formula; symmetry; case; functional; remark; result
monoclinic copper ruthenium bromide (CuRuBr6); C2/m; ultrathin sheet, 2-layer slab; mBEEF; -; IP 6.8 eV
monoclinic ordered MoSe1.5Te0.5; C2/m; -; vdW-DF-cx; doubtful: it includes the strain energy of another functional's geometry; formation energy from the elements -0.6 eV atom⁻¹
monoclinic Hf8C3N4; C2/m; B_C center (site 1 of 2), substituted fraction x = 1/6; r²SCAN; -; "a 9.147 Å; b 9.176 Å; unit-cell parameter c 6.471 Å; ⟨d⟩ from the doped site to its 6 NNs 2.299 Å; volume change per atom 0.793 %"
cubic intermetallic Nb3Ru; Fm-3m; -; r²SCAN; -; average DOS within approximately ±0.4 eV of the Fermi level 0.597 states/eV per atom